crystal & case & functional & result \\
\hline
the product complex of the gas-phase ligand exchange VOCl3 + Al(C2H5)3 → VO(C2H5)Cl2 + Al(C2H5)2Cl & singlet & ωB97X-D3(BJ) & r(V–Cl) of the scissile bond 3.65 Å; Mayer bond order of the V–Cl bond broken in the reaction 0.06; r(Al–C) of the scissile bond 3.96 Å; Mayer bond order of the Al–C bond broken in the reaction 0.00; vanadium–carbon distance for the bond that the reaction forms 1.96 Å; Mayer bond index of the V-C bond that the reaction creates 1.13 \\
encounter complex for gas-phase conversion of VCl4 and Al(C2H5)3 into V(C2H5)Cl3 and Al(C2H5)2Cl by ligand exchange & spin multiplicity 2 & ωB97X-D3(BJ) & r(V–Cl) of the scissile bond 2.16 Å; Mayer bond order of the V–Cl bond broken in the reaction 1.04; r(Al–C) of the scissile bond 1.97 Å; Mayer bond order of the Al–C bond broken in the reaction 1.02; vanadium–carbon distance for the bond that the reaction forms 3.70 Å; Mayer bond index of the V-C bond that the reaction creates 0.02 \\
VCl4···H2O2 precursor complex on the gas-phase protolysis pathway to V(OOH)Cl3 + HCl & spin multiplicity 2 & ωB97X-D3(BJ) & r(V–Cl) of the scissile bond 2.18 Å; Mayer bond order of the V–Cl bond broken in the reaction 1.05; r(H–O) of the scissile bond 0.98 Å; Mayer bond order of the H–O bond broken in the reaction 0.93; vanadium–oxygen distance for the bond that the reaction forms 2.27 Å; Mayer bond index of the V-O bond that the reaction creates 0.34 \\